PBE predicts that O on the Cl site (O(Cl)) in vacancy-ordered double perovskite Cl6Cs2W (Fm-3m) (substitution level 1/24) (remark: doubtful) has a near-Fermi-level density of states (DOS, window half-width ≈ 0.4 eV) of 0.682 states/eV per atom.
r²SCAN+rVV10 predicts that MoN2W (P63/mmc) has a near-Fermi-level density of states (DOS, window half-width ≈ 0.4 eV) of 0.338 states/eV per atom.
RPBE gives a neutral O monovacancy (V(O)) (4-fold site) in IrO3Sr (Cmcm) (simulation box of 30 atoms) a near-Fermi-level density of states (DOS, window half-width ≈ 0.4 eV) of 0.508 states/eV per atom.
rVV10 gives CGeSi2 (P3m1) (biaxially strained by +2% in the ordered crystal's own (0001) plane) a near-Fermi-level density of states (DOS, window half-width ≈ 0.4 eV) of 0.123 states/eV per atom.
WC gives Ti2AlC MAX phase (P63/mmc) a near-Fermi-level density of states (DOS, window half-width ≈ 0.4 eV) of 0.394 states/eV per atom.
LDA predicts that MoNbSe3Te (P3m1) (remark: doubtful: the average over energy may be far from the value at the Fermi level itself, and can even change the other way) has a near-Fermi-level density of states (DOS, window half-width ≈ 0.4 eV) of 0.460 states/eV per atom.
PBEsol gives N on the C site (N(C)) in CNb2 (P-3m1) (doped with 16.7% nitrogen) a near-Fermi-level density of states (DOS, window half-width ≈ 0.4 eV) of 0.457 states/eV per atom.
rSCAN gives Zn on the Be site (Zn(Be)) (site 3 of 3) in Al4Be5Fe2 (C2/m) (substitution level 1/15) a near-Fermi-level density of states (DOS, window half-width ≈ 0.4 eV) of 0.352 states/eV per atom.
WC gives Cd4S3Se (Pm-3m) (remark: doubtful) a near-Fermi-level density of states (DOS, window half-width ≈ 0.4 eV) of 0.106 states/eV per atom.
LAK predicts that a neutral native P interstitial (P(i)) in AsIn3P2 (P-3m1) (simulation box of 24 atoms) has a near-Fermi-level density of states (DOS, window half-width ≈ 0.4 eV) of 0.217 states/eV per atom.
PBE gives Hg-1223 (Ba2Ca2Cu3HgO8) a near-Fermi-level density of states (DOS, window half-width ≈ 0.4 eV) of 0.154 states/eV per atom.
PBEsol predicts that GeSiSn2 (P-4m2) has a near-Fermi-level density of states (DOS, window half-width ≈ 0.4 eV) of 0.049 states/eV per atom and an enthalpy of mixing ΔH_mix from the P-4m2 end members SiGe3 and Sn3Si of 15.51 meV per atom.